Calculated properties

DFT-r2SCAN run on monoclinic FeRhS4(010) slab [P21/c], 11.0 Å thick layer (remark: doubtful: the cells may be in different spin or electronic states, so their differences needn't come from the stated change) finished: density of states within about 0.2 eV of the Fermi energy = 0.183 states/eV per atom
PET-MAD-S 1.6 (machine-learned potential) run on tetragonal Sc2Rh4ZnCd [P4/mmm] finished: atomic volume = 15.5 A^3/atom
DFT-HSE06 run on monoclinic Pd8SbSe2(100) slab [C2/m], 20.9 Å thick layer finished: calculated E_gap = 0.00 eV
DFT (LDA) run on tetragonal BaAgBi(100) slab [P4/nmm], 12.4 Å thick layer (remark: doubtful: it includes the strain energy of another functional's geometry) finished: surface energy σ = 0.74 J/m2
DFT-HSE06 run on ScIn2S4 [Imma], neutral Sc vacancy, 28-atom cell finished: density of states within about 0.4 eV of the Fermi energy = 0.155 states/eV per atom
r2SCAN+rVV10 run on tetragonal Rh3CoNi12 [P4/mmm], Ni-site Pt (site 2 of 5), doped with 4.17% platinum finished: density of states within about 0.4 eV of the Fermi energy = 1.089 states/eV per atom, spin polarization near the Fermi level = -66.46 %, net μ_spin per cell = 28.83 μB, maximum site-projected spin moment = 2.063 μB
r2SCAN+SOC run on PdAgSn4 [P4/mmm], Pb substituting for Sn, 1 in 16 (remark: doubtful) finished: density of states within about 0.4 eV of the Fermi energy = 0.451 states/eV per atom
DFT-r2SCAN run on rhombohedral RhAgF6 [R-3], Ag-site Sb, 1-in-4 replacement (remark: doubtful) finished: substitution energy E_sub = -3.95 eV